Computed values

| formula | system | method | result |
|---|---|---|---|
| wurtzite gallium mononitride | complex formed by an interstitial beryllium atom and a manganese-for-gallium substitution (Be_i–Mn_Ga), charge +1, spin 5/2, about Cs symmetry, nucleus: Ga with 4 N at 1.91 to 1.96 Å, 3.18 Å from the atom with the most spin, mean of 2 alike | HSE06 | CQ(⁶⁹Ga) 9.89 MHz; η_EFG 0.85; spin density integrated over the atom's Voronoi cell 0.009 electrons; s-projected spin magnetization within the atom's PAW sphere 0.002 electrons; integrated p spin density inside the atomic PAW sphere 0.004 electrons; d-orbital spin population in the atom's PAW sphere 0.002 electrons |
| monoclinic gallium sesquioxide | complex formed by a tin-for-gallium substitution and a calcium-for-gallium substitution (Sn_Ga–Ca_Ga), charge +1, spin 1/2, on the Ga site with 6 O at a mean 2.00 Å and the Ga site with 6 O at a mean 2.00 Å, about C1 symmetry, nucleus: Ga with 6 O at 1.93 to 2.06 Å, 2.06 Å from the atom with the most spin | PBEsol on HSE06 geometries | CQ(⁶⁹Ga) 9.81 MHz; spin density integrated over the atom's Voronoi cell -0.004 electrons |